Simulation summary

## Mn2CaN2 [I-4m2]
DFT-r2SCAN results
calculated bandgap: 0.0 eV

## Rb3SiF7 [P4/mbm]
DFT-r2SCAN results
calculated bandgap: 6.8 eV

## iodine azide (N3I) [P2_1/m]
DFT-HSE06 results
calculated bandgap: 3.0 eV

## V2NaO3 [P1]
r²SCAN+U results
calculated bandgap: 0.8 eV

## rubidium tetrafluoroaurate(III) (RbAuF4) [I4/mcm]
DFT-HSE06 results
calculated bandgap: 4.7 eV

## Rb2KMnF6 [I4/mmm]
r²SCAN+U results
calculated bandgap: 1.7 eV

## CrTl2Cl5 [P4/mmm]
r²SCAN+U results
calculated bandgap: 1.8 eV

## sodium beryllium phosphate (NaBePO4) [I-4]
DD-r²SCANH results
calculated bandgap: 10.5 eV

## CrF2 [P21/c]
PBE0 results
calculated bandgap: 4.9 eV

## AgKRb2O2 [Ibam]
DFT-r2SCAN results
calculated bandgap: 2.1 eV

## B2 PtHf [Pm-3m]
DFT-PBE results
calculated bandgap: 0.0 eV

## CaPoF6 [Pmn2_1]
DFT-HSE06 results
calculated bandgap: 6.3 eV

## Tl3SbTe3 [R3m]
HSEsol results
calculated bandgap: 0.7 eV

## KLaCo4P4 [P4/mmm], no spin
DFT-r2SCAN results
calculated bandgap: 0.0 eV

## Mg5SeS4 [R3m]
r²SCANh results
calculated bandgap: 3.5 eV

## LuAsS [Pnma]
DFT-HSE06 results
calculated bandgap: 0.0 eV